Relaxed structures from a DFT study of these cases:
- an O vacancy with added F near the interface of monoclinic HfO2(001) on amorphous SiO2
- an O vacancy near the interface of monoclinic HfO2(001) on amorphous SiO2

They can include metastable forms and reference structures, such as a clean host or a free molecule. Learned potentials proposed many of the starting structures, and made any amorphous part.

A periodic cell (FHf50O177Si39, charge +1), relaxed in HSE06:
267
Lattice="11.4649 0 0 0.1224 11.5557 0 0 0 26.6217" pbc="T T T"
O 10.496 1.835 0.123
O 0.523 4.08 0.065
O 2.89 8.634 0.114
O 7.946 8.829 0.111
O 3.455 11.325 0.102
O 1.179 6.737 0.226
O 6.176 4.141 0.315
O 2.799 2.3 0.517
O 9.637 5.312 0.52
O 0.602 9.312 0.521
O 7.47 0.263 0.627
Hf 5.706 11.408 0.655
O 5.453 7.013 0.793
Hf 3.542 6.776 0.981
Hf 10.01 9.017 0.978
Hf 0.793 2.236 1.223
Hf 7.771 4.492 1.257
Hf 9.135 0.792 1.416
Hf 4.737 3.185 1.371
Hf 0.131 5.59 1.585
Hf 2.417 10.102 1.561
Hf 6.827 8.002 1.681
O 1.207 0.32 1.793
O 8.323 2.69 1.833
O 3.634 4.889 1.779
O 5.858 9.743 1.897
O 10.64 7.36 2.022
O 5.482 1.457 2.359
O 10.138 10.697 2.419
O 0.917 3.784 2.548
O 7.755 6.176 2.473
O 3.296 8.367 2.594
O 10.834 1.752 2.743
O 8.624 8.677 2.737
O 6.317 4.029 2.834
O 1.699 6.277 2.817
O 3.857 10.965 2.81
O 3.551 2.847 3.233
O 10.329 5.119 3.233
O 8.152 0.56 3.3
O 1.249 9.738 3.277
O 5.906 7.593 3.51
Hf 0.221 0.002 3.654
Hf 7.153 2.297 3.686
Hf 2.639 4.617 3.687
Hf 9.504 6.974 3.715
Hf 4.851 9.356 3.755
Hf 3.982 1.057 4.033
Hf 1.78 7.937 4.132
Hf 8.678 10.308 4.11
Hf 10.868 3.356 4.151
Hf 6.33 5.697 4.173
O 1.947 0.787 4.425
O 8.865 3.041 4.522
O 4.334 5.404 4.486
O 6.671 10.034 4.482
O 11.238 7.558 4.588
O 5.873 1.319 5.048
O 1.313 3.64 5.101
O 8.225 5.937 5.125
O 10.556 10.555 5.071
O 3.656 8.251 5.178
O 11.155 1.467 5.33
O 6.612 3.78 5.391
O 2.077 6.085 5.412
O 8.969 8.392 5.399
O 4.396 10.718 5.376
O 3.609 2.047 5.914
O 1.38 8.99 5.923
O 10.51 4.398 5.959
O 8.295 11.308 5.953
O 5.973 6.601 6.068
Hf 1.603 1.746 6.268
Hf 8.493 4.066 6.336
Hf 10.872 8.641 6.347
Hf 6.3 10.966 6.307
Hf 3.946 6.369 6.365
Hf 9.919 0.43 6.722
Hf 5.334 2.746 6.715
Hf 0.784 5.088 6.766
Hf 7.709 7.367 6.798
Hf 3.126 9.656 6.752
O 4.367 4.525 7.125
O 6.739 9.145 7.143
O 2.165 11.453 7.064
O 8.996 2.247 7.159
O 11.34 6.886 7.263
O 6.229 1.052 7.683
O 1.653 3.382 7.701
O 10.897 10.29 7.678
O 8.589 5.676 7.77
O 4.026 7.966 7.791
O 0.122 1.306 7.904
O 7.04 3.635 7.982
O 2.465 5.936 8.025
O 4.802 10.518 7.974
O 9.371 8.214 8.084
O 2.007 9.29 8.511
O 8.868 0.094 8.586
O 4.297 2.422 8.565
O 11.162 4.744 8.61
O 6.698 7.066 8.701
Hf 1.095 11.104 8.849
Hf 7.914 1.881 8.906
Hf 3.345 4.216 8.934
Hf 5.692 8.825 8.979
Hf 10.256 6.539 9.072
Hf 4.724 0.583 9.31
Hf 0.139 2.916 9.312
Hf 7.137 5.22 9.402
Hf 2.541 7.553 9.437
Hf 9.394 9.836 9.419
O 2.72 0.223 9.704
O 5.127 4.926 9.796
O 7.404 9.577 9.796
O 9.642 2.429 9.905
O 0.553 7.125 9.985
O 6.615 0.839 10.286
O 2.018 3.156 10.267
O 11.282 10.134 10.278
O 0.438 1.032 10.408
O 8.997 5.396 10.373
O 4.441 7.75 10.41
O 7.35 3.315 10.521
O 2.86 5.58 10.595
O 5.122 10.211 10.606
O 9.739 7.962 10.807
O 4.335 1.565 11.109
O 2.166 8.841 11.096
O 11.264 3.864 11.224
O 9.037 10.871 11.291
Hf 2.303 1.332 11.42
O 6.766 6.142 11.497
Hf 9.224 3.683 11.575
Hf 4.768 5.905 11.576
Hf 0.197 8.265 11.705
Hf 7.061 10.48 11.671
Hf 10.67 0.17 11.78
Hf 6.152 2.214 11.808
Hf 1.549 4.603 11.984
Hf 3.857 9.383 12.011
O 5.081 3.915 12.412
Hf 8.409 7.058 12.43
O 1.537 6.83 12.526
O 7.48 8.777 12.46
O 2.816 11.108 12.456
O 9.665 1.684 12.834
O 2.595 2.945 12.784
O 0.136 10.123 12.808
O 7.227 0.704 12.911
O 0.819 0.853 12.881
O 7.661 3.109 13.027
O 4.099 7.563 12.975
O 9.402 5.039 13.052
O 5.365 10.613 13.126
O 3.322 5.276 13.222
O 10.544 7.174 13.213
Si 4.016 3.291 13.508
Si 1.479 10.91 13.501
O 4.856 1.757 13.588
O 0.493 4.814 13.617
Si 2.777 6.771 13.574
Si 8.267 1.747 13.674
Si 10.637 5.65 13.937
O 2.193 9.317 13.862
Si 5.029 0.22 14.245
O 8.034 6.873 14.385
O 3.949 3.616 15.044
F 10.117 10.777 14.997
O 2.371 7.136 15.094
O 1.358 11.342 15.098
O 3.836 11.443 15.066
O 8.194 1.749 15.29
Si 1.807 8.648 15.324
O 6.143 0.299 15.391
O 10.483 5.444 15.531
O 0.218 8.717 15.563
Si 8.131 7.396 15.894
O 9.079 8.709 15.944
Si 10.393 9.591 16.016
Si 2.642 11.088 16.062
Si 6.888 1.434 16.258
O 6.676 7.779 16.444
O 2.591 9.504 16.443
O 5.993 2.777 16.472
Si 4.59 3.606 16.513
O 4.732 5.162 16.888
O 8.723 6.385 17.033
Si 10.168 5.677 17.104
O 2.651 0.377 17.386
O 3.478 2.917 17.44
O 10.612 10.244 17.455
O 4.461 7.739 17.639
O 7.195 0.788 17.7
O 11.364 6.622 17.683
Si 5.978 8.325 17.78
O 6.275 9.911 17.817
Si 4.057 6.192 17.949
O 2.461 6.021 18.011
O 10.101 4.424 18.161
Si 2.902 1.687 18.287
Si 7.085 11.037 18.663
Si 1.077 6.355 18.771
O 1.46 2.026 18.889
Si 10.199 10.566 18.987
O 8.581 10.606 19.129
O 6.514 7.743 19.203
O 10.804 0.393 19.377
O 4.014 1.368 19.381
O 4.742 5.785 19.352
Si 10.675 4.301 19.707
O 0.606 5.126 19.71
O 1.302 7.669 19.657
O 10.795 9.407 19.943
O 6.124 11.304 19.937
Si 0.361 1.502 19.954
Si 5.995 6.492 20.083
O 10.916 2.798 20.23
O 7.223 5.478 20.279
Si 0.753 8.892 20.524
O 1.877 10.066 20.468
Si 4.852 0.697 20.573
O 9.672 4.928 20.806
O 1.187 0.928 21.24
O 5.715 1.824 21.321
Si 8.22 5.036 21.471
O 5.414 6.892 21.547
O 3.844 11.527 21.513
Si 2.247 11.188 21.589
O 5.153 4.252 21.991
O 7.668 3.605 22.058
O 0.561 8.463 22.075
Si 6.163 3.022 22.28
Si 4.994 5.744 22.606
O 8.231 6.192 22.629
O 1.789 10.562 23.033
O 3.511 5.869 23.166
Si 0.788 9.316 23.427
O 5.993 2.407 23.783
O 5.985 5.842 23.88
Si 7.387 6.604 23.962
O 10.831 9.822 23.979
O 7.122 8.166 24.245
O 10.135 0.694 24.347
O 11.207 2.986 24.433
O 1.724 4.612 24.384
O 8.314 10.386 24.498
O 3.507 1.416 24.582
Si 3.218 5.147 24.59
O 1.363 8.384 24.613
O 10.746 5.517 24.764
Si 9.833 10.755 24.813
Si 4.801 2.4 24.854
O 4.169 3.872 24.919
Si 0.332 4.347 25.075
Si 11.086 1.613 25.222
O 8.175 6.026 25.258
Si 7.294 9.4 25.288
O 1.127 1.091 25.701
O 5.969 10.194 25.709
O 3.439 6.161 25.769
Si 9.697 6.22 25.764
Si 2.767 1.094 25.986
O 10.152 7.724 26.019
Si 1.393 8.213 26.208
O 5.228 1.815 26.33
O 9.983 10.76 26.435

A periodic cell (FHf50O177Si39, net moment 1 μB), relaxed in HSE06:
267
Lattice="11.4649 0 0 0.1224 11.5557 0 0 0 26.6217" pbc="T T T"
O 10.49 1.849 0.138
O 0.521 4.094 0.081
O 2.884 8.65 0.138
O 7.937 8.844 0.13
O 3.449 11.337 0.12
O 1.173 6.75 0.243
O 6.159 4.157 0.323
O 2.786 2.312 0.532
O 9.629 5.32 0.54
O 0.592 9.323 0.545
O 7.463 0.267 0.647
Hf 5.697 11.421 0.678
O 5.445 7.024 0.81
Hf 3.535 6.789 1.002
Hf 9.998 9.031 1.001
Hf 0.783 2.246 1.245
Hf 7.753 4.505 1.269
Hf 9.125 0.806 1.438
Hf 4.724 3.2 1.392
Hf 0.122 5.602 1.608
Hf 2.407 10.115 1.589
Hf 6.814 8.017 1.704
O 1.198 0.333 1.812
O 8.305 2.701 1.835
O 3.616 4.901 1.789
O 5.836 9.754 1.906
O 10.625 7.371 2.033
O 5.467 1.465 2.367
O 10.126 10.707 2.435
O 7.741 6.187 2.484
O 0.905 3.792 2.565
O 3.282 8.375 2.612
O 10.82 1.762 2.759
O 6.298 4.039 2.839
O 1.683 6.288 2.837
O 8.612 8.689 2.751
O 3.843 10.975 2.831
O 8.146 0.578 3.321
O 3.541 2.86 3.25
O 10.326 5.137 3.252
O 1.238 9.752 3.297
O 5.894 7.608 3.527
Hf 0.207 0.015 3.681
Hf 7.136 2.311 3.702
Hf 2.622 4.629 3.712
Hf 9.491 6.987 3.736
Hf 4.833 9.367 3.782
Hf 3.963 1.069 4.058
Hf 8.66 10.318 4.135
Hf 10.855 3.368 4.174
Hf 6.314 5.707 4.191
Hf 1.767 7.948 4.161
O 1.93 0.795 4.446
O 8.848 3.072 4.51
O 4.318 5.42 4.492
O 6.651 10.056 4.485
O 11.222 7.576 4.599
O 5.857 1.332 5.054
O 1.303 3.654 5.117
O 8.211 5.951 5.132
O 10.544 10.57 5.091
O 3.64 8.267 5.197
O 11.141 1.482 5.35
O 6.592 3.79 5.391
O 2.065 6.099 5.423
O 8.954 8.404 5.409
O 4.376 10.733 5.395
O 3.59 2.05 5.931
O 1.361 9.002 5.944
O 10.493 4.398 5.975
O 8.278 11.291 5.976
O 5.957 6.599 6.079
Hf 1.584 1.75 6.303
Hf 8.472 4.072 6.348
Hf 6.277 10.974 6.332
Hf 3.929 6.377 6.388
Hf 10.853 8.65 6.373
Hf 9.899 0.439 6.749
Hf 5.316 2.756 6.732
Hf 0.768 5.097 6.79
Hf 7.694 7.374 6.817
Hf 3.1 9.674 6.788
O 8.933 2.232 7.111
O 4.339 4.527 7.128
O 6.702 9.142 7.133
O 2.14 11.465 7.096
O 11.329 6.898 7.265
O 6.199 1.058 7.681
O 1.638 3.383 7.719
O 10.879 10.29 7.713
O 8.574 5.676 7.771
O 4.001 7.973 7.801
O 0.097 1.31 7.934
O 7.014 3.645 7.98
O 2.45 5.94 8.036
O 4.78 10.527 7.994
O 9.354 8.215 8.091
O 1.99 9.306 8.544
O 8.867 0.12 8.6
O 4.278 2.43 8.578
O 11.168 4.768 8.611
O 6.68 7.074 8.701
Hf 7.89 1.9 8.909
Hf 1.057 11.123 8.908
Hf 3.32 4.217 8.956
Hf 5.673 8.831 8.991
Hf 10.243 6.545 9.095
Hf 4.696 0.6 9.345
Hf 0.117 2.932 9.349
Hf 7.128 5.228 9.415
Hf 9.393 9.85 9.439
Hf 2.527 7.558 9.459
O 2.681 0.233 9.732
O 9.6 2.574 9.784
O 5.105 4.934 9.786
O 7.39 9.589 9.763
O 0.544 7.121 10.002
O 6.597 0.858 10.27
O 2.014 3.147 10.298
O 11.285 10.128 10.336
O 8.967 5.471 10.381
O 4.434 7.748 10.412
O 0.371 1.044 10.486
O 7.32 3.341 10.531
O 2.838 5.583 10.606
O 5.107 10.209 10.617
O 9.737 7.984 10.822
O 4.312 1.538 11.142
O 2.165 8.812 11.131
O 11.249 3.929 11.204
O 9.014 10.859 11.255
Hf 2.268 1.313 11.47
O 6.745 6.127 11.497
Hf 9.182 3.665 11.598
Hf 4.76 5.885 11.578
Hf 0.195 8.246 11.736
Hf 7.039 10.466 11.664
Hf 6.181 2.203 11.849
Hf 10.622 0.107 11.919
Hf 1.528 4.595 11.999
Hf 3.865 9.363 12.039
O 5.087 3.904 12.418
Hf 8.408 7.045 12.405
O 7.439 8.748 12.42
O 9.716 1.872 12.545
O 2.802 11.072 12.475
O 1.539 6.815 12.582
O 2.579 2.929 12.812
O 7.197 0.65 12.852
O 0.157 10.04 12.9
O 0.817 0.795 12.964
O 7.71 2.961 13.035
O 4.123 7.526 12.97
O 9.35 5.044 13.058
O 3.325 5.244 13.22
O 10.538 7.146 13.209
O 5.339 10.584 13.154
Si 4.014 3.286 13.509
Si 8.429 1.518 13.627
O 4.855 1.753 13.6
O 0.454 4.78 13.626
Si 2.809 6.742 13.59
Si 1.498 10.854 13.558
F 9.348 0.057 13.861
Si 10.602 5.625 13.94
O 2.265 9.282 13.917
Si 5.038 0.218 14.253
O 8.046 6.902 14.376
O 3.965 3.629 15.044
O 2.496 7.088 15.133
O 3.84 11.492 15.095
O 1.369 11.266 15.167
O 8.214 1.776 15.257
O 6.171 0.289 15.378
Si 1.908 8.588 15.381
O 10.454 5.412 15.537
O 0.335 8.562 15.677
O 9.155 8.769 15.847
Si 8.185 7.47 15.863
Si 10.536 9.587 15.992
Si 2.685 11.057 16.103
Si 6.938 1.442 16.212
O 6.735 7.853 16.436
O 6.005 2.76 16.471
Si 4.609 3.582 16.507
O 2.704 9.473 16.474
O 4.752 5.131 16.919
O 8.767 6.478 17.035
Si 10.168 5.691 17.106
O 2.681 0.331 17.444
O 3.477 2.888 17.413
O 10.669 10.116 17.522
O 4.511 7.713 17.636
O 7.228 0.793 17.67
O 11.4 6.583 17.68
Si 6.013 8.336 17.779
O 6.258 9.928 17.845
Si 4.091 6.176 17.965
O 2.494 6.024 18.057
O 10.062 4.452 18.185
Si 2.907 1.681 18.291
Si 7.099 11.064 18.646
Si 1.09 6.337 18.786
O 1.454 2.025 18.868
Si 10.205 10.534 19.004
O 8.585 10.606 19.126
O 6.548 7.747 19.205
O 10.808 0.377 19.362
O 4.007 1.423 19.417
O 4.777 5.784 19.374
Si 10.668 4.297 19.713
O 0.612 5.102 19.716
O 1.27 7.654 19.682
Si 0.357 1.492 19.931
O 6.142 11.359 19.924
O 10.773 9.419 20.036
Si 6.025 6.505 20.094
O 10.904 2.784 20.212
O 7.252 5.493 20.305
O 1.879 10.044 20.482
Si 4.857 0.719 20.578
Si 0.743 8.88 20.556
O 9.692 4.916 20.846
O 1.192 0.921 21.218
O 5.71 1.83 21.362
Si 8.237 5.041 21.502
O 3.849 11.519 21.502
O 5.435 6.907 21.558
Si 2.25 11.184 21.581
O 5.157 4.268 22.005
O 7.67 3.615 22.087
O 0.582 8.45 22.111
Si 6.162 3.036 22.306
Si 5 5.762 22.614
O 8.245 6.198 22.661
O 1.791 10.575 23.036
O 3.516 5.89 23.173
Si 0.794 9.33 23.445
O 5.99 2.433 23.813
O 5.985 5.855 23.893
Si 7.387 6.616 23.985
O 10.835 9.843 23.988
O 7.121 8.178 24.263
O 10.128 0.711 24.364
O 11.218 2.997 24.449
O 1.713 4.653 24.394
O 8.314 10.395 24.511
O 3.498 1.431 24.6
Si 3.213 5.176 24.601
O 1.365 8.409 24.64
O 10.73 5.522 24.783
Si 9.833 10.767 24.828
Si 4.79 2.42 24.875
O 4.151 3.89 24.927
Si 0.329 4.364 25.093
Si 11.084 1.625 25.24
O 8.164 6.037 25.286
Si 7.29 9.415 25.306
O 1.12 1.093 25.715
O 5.965 10.213 25.72
O 3.438 6.188 25.779
Si 9.689 6.23 25.788
Si 2.759 1.104 26.005
O 10.142 7.736 26.034
Si 1.387 8.228 26.234
O 5.215 1.832 26.348
O 9.981 10.771 26.448

A periodic cell (FHf50O177Si39, net moment 1 μB), relaxed in HSE06:
267
Lattice="11.4649 0 0 0.1224 11.5557 0 0 0 26.6217" pbc="T T T"
O 10.497 1.84 0.135
O 0.518 4.089 0.082
O 2.889 8.646 0.139
O 7.941 8.832 0.12
O 3.457 11.335 0.114
O 1.178 6.746 0.243
O 6.178 4.154 0.321
O 2.796 2.31 0.528
O 9.631 5.323 0.525
O 0.599 9.322 0.546
O 7.471 0.26 0.648
Hf 5.705 11.416 0.679
O 5.448 7.02 0.813
Hf 3.537 6.785 1.009
Hf 10.004 9.027 0.997
Hf 0.792 2.246 1.241
Hf 7.769 4.501 1.271
Hf 9.134 0.802 1.437
Hf 4.74 3.197 1.389
Hf 0.13 5.6 1.605
Hf 2.419 10.115 1.586
Hf 6.823 8.01 1.699
O 1.208 0.332 1.806
O 8.318 2.696 1.833
O 3.631 4.896 1.787
O 5.852 9.749 1.905
O 10.634 7.368 2.027
O 5.482 1.464 2.366
O 10.138 10.705 2.431
O 7.753 6.186 2.482
O 0.917 3.792 2.561
O 3.296 8.377 2.612
O 8.622 8.688 2.746
O 10.832 1.762 2.754
O 6.311 4.038 2.838
O 1.702 6.288 2.826
O 3.861 10.977 2.822
O 3.557 2.86 3.246
O 10.335 5.136 3.246
O 8.16 0.577 3.322
O 1.253 9.754 3.294
O 5.909 7.608 3.526
Hf 0.221 0.017 3.676
Hf 7.152 2.312 3.703
Hf 2.639 4.628 3.707
Hf 9.504 6.989 3.733
Hf 4.85 9.369 3.778
Hf 3.981 1.069 4.054
Hf 8.675 10.317 4.133
Hf 10.869 3.369 4.17
Hf 6.329 5.707 4.19
Hf 1.783 7.95 4.157
O 1.946 0.801 4.437
O 8.862 3.077 4.506
O 4.333 5.42 4.49
O 6.667 10.056 4.484
O 11.238 7.58 4.59
O 5.874 1.333 5.054
O 1.319 3.657 5.111
O 8.226 5.953 5.13
O 10.559 10.573 5.084
O 3.659 8.269 5.195
O 11.156 1.485 5.34
O 6.609 3.794 5.39
O 2.082 6.104 5.417
O 8.97 8.406 5.403
O 4.393 10.736 5.388
O 3.608 2.057 5.924
O 1.38 9.005 5.937
O 10.511 4.4 5.971
O 8.296 11.288 5.978
O 5.974 6.603 6.077
Hf 1.601 1.759 6.293
Hf 8.489 4.078 6.347
Hf 6.295 10.977 6.33
Hf 3.946 6.383 6.386
Hf 10.87 8.658 6.365
Hf 9.917 0.445 6.743
Hf 5.334 2.759 6.731
Hf 0.785 5.107 6.784
Hf 7.71 7.377 6.816
Hf 3.122 9.676 6.781
O 8.943 2.233 7.1
O 4.363 4.535 7.128
O 6.721 9.146 7.134
O 2.162 11.471 7.08
O 11.344 6.907 7.255
O 6.221 1.063 7.681
O 1.658 3.393 7.71
O 10.9 10.298 7.698
O 8.592 5.682 7.768
O 4.024 7.979 7.801
O 0.119 1.321 7.914
O 7.032 3.653 7.98
O 2.47 5.949 8.031
O 4.802 10.532 7.989
O 9.371 8.225 8.087
O 2.012 9.313 8.533
O 8.898 0.131 8.61
O 4.298 2.436 8.573
O 11.191 4.785 8.603
O 6.698 7.078 8.703
Hf 7.912 1.91 8.908
Hf 1.085 11.132 8.885
Hf 3.346 4.227 8.953
Hf 5.693 8.837 8.993
Hf 10.26 6.556 9.091
Hf 4.728 0.606 9.342
Hf 0.144 2.95 9.332
Hf 7.144 5.233 9.42
Hf 9.408 9.853 9.437
Hf 2.546 7.568 9.458
O 2.713 0.236 9.72
O 9.627 2.597 9.758
O 5.123 4.933 9.802
O 7.409 9.6 9.767
O 0.56 7.143 9.99
O 6.628 0.863 10.272
O 2.042 3.161 10.289
O 11.304 10.144 10.307
O 0.412 1.059 10.447
O 8.983 5.485 10.378
O 4.452 7.757 10.418
O 7.348 3.343 10.531
O 2.857 5.597 10.604
O 5.128 10.221 10.616
O 9.755 7.995 10.813
O 4.342 1.553 11.136
O 2.179 8.834 11.12
O 11.279 3.947 11.189
O 9.043 10.844 11.286
Hf 2.3 1.327 11.449
O 6.757 6.133 11.499
Hf 9.215 3.667 11.59
Hf 4.769 5.891 11.593
Hf 0.207 8.27 11.726
Hf 7.061 10.476 11.674
Hf 10.657 0.14 11.856
Hf 6.211 2.206 11.857
Hf 1.554 4.605 11.995
Hf 3.88 9.379 12.032
O 5.105 3.905 12.447
Hf 8.418 7.045 12.402
O 7.463 8.752 12.428
O 9.748 1.868 12.489
O 2.828 11.095 12.475
O 1.541 6.835 12.56
O 2.602 2.936 12.802
O 7.199 0.65 12.868
O 0.832 0.824 12.929
O 0.167 10.078 12.865
O 7.744 2.976 13.04
O 9.378 5.054 13.047
O 4.121 7.552 12.979
O 3.329 5.276 13.221
O 10.544 7.17 13.217
O 5.362 10.567 13.16
Si 4.034 3.253 13.517
Si 1.505 10.888 13.537
O 4.871 1.738 13.607
O 0.478 4.799 13.621
Si 2.799 6.768 13.584
Si 8.449 1.553 13.666
Si 10.623 5.642 13.929
O 2.247 9.304 13.901
Si 5.072 0.201 14.26
O 8.017 6.873 14.368
O 3.932 3.606 15.047
O 2.437 7.117 15.12
F 10.208 10.721 15.149
O 1.404 11.315 15.14
O 3.881 11.458 15.105
O 8.18 1.849 15.314
O 6.194 0.286 15.393
Si 1.875 8.626 15.36
O 10.473 5.435 15.527
O 0.293 8.655 15.639
Si 8.126 7.353 15.885
O 9.145 8.608 15.982
Si 10.451 9.494 16.104
Si 2.696 11.072 16.092
Si 6.912 1.458 16.248
O 6.688 7.789 16.443
O 5.936 2.746 16.52
Si 4.553 3.586 16.522
O 2.663 9.487 16.473
O 4.69 5.144 16.907
O 8.663 6.297 17.019
Si 10.129 5.632 17.095
O 2.696 0.343 17.434
O 3.407 2.922 17.435
O 4.46 7.725 17.634
O 10.64 10.085 17.577
O 7.192 0.792 17.703
O 11.302 6.594 17.699
Si 5.973 8.319 17.774
O 6.249 9.907 17.823
O 2.427 6.052 18.025
Si 4.028 6.189 17.953
O 10.083 4.378 18.156
Si 2.874 1.687 18.298
Si 7.059 11.048 18.651
Si 1.029 6.347 18.774
O 1.409 1.988 18.87
Si 10.159 10.523 19.052
O 8.54 10.588 19.148
O 6.502 7.733 19.202
O 10.757 0.369 19.393
O 3.973 1.446 19.431
O 4.706 5.791 19.366
Si 10.653 4.275 19.701
O 0.586 5.099 19.706
O 1.214 7.661 19.669
O 6.08 11.328 19.915
Si 0.323 1.476 19.951
Si 5.971 6.489 20.082
O 10.727 9.418 20.091
O 10.89 2.778 20.242
O 7.194 5.468 20.281
O 1.844 10.04 20.486
Si 4.824 0.716 20.577
Si 0.71 8.875 20.573
O 9.65 4.919 20.793
O 1.16 0.91 21.236
O 5.7 1.811 21.358
Si 8.203 5.035 21.466
O 3.819 11.517 21.503
O 5.403 6.892 21.552
Si 2.224 11.176 21.588
O 5.14 4.252 22.009
O 7.656 3.606 22.065
O 0.58 8.426 22.124
Si 6.152 3.022 22.298
Si 4.989 5.748 22.617
O 8.222 6.199 22.618
O 1.78 10.562 23.043
O 3.509 5.878 23.185
Si 0.789 9.314 23.453
O 5.997 2.421 23.806
O 5.987 5.852 23.884
Si 7.388 6.616 23.959
O 10.828 9.825 23.989
O 7.12 8.177 24.248
O 10.138 0.7 24.358
O 11.207 2.994 24.449
O 1.727 4.617 24.405
O 8.314 10.394 24.509
O 3.508 1.43 24.598
Si 3.218 5.161 24.613
O 1.369 8.398 24.644
O 10.751 5.528 24.776
Si 9.833 10.76 24.827
Si 4.803 2.413 24.875
O 4.171 3.885 24.937
Si 0.332 4.356 25.092
Si 11.088 1.619 25.236
O 8.184 6.039 25.247
Si 7.291 9.408 25.3
O 1.128 1.096 25.707
O 5.968 10.207 25.72
O 3.437 6.177 25.788
Si 9.699 6.233 25.773
Si 2.767 1.103 26.001
O 10.152 7.737 26.028
Si 1.392 8.225 26.238
O 5.229 1.826 26.347
O 9.984 10.766 26.445
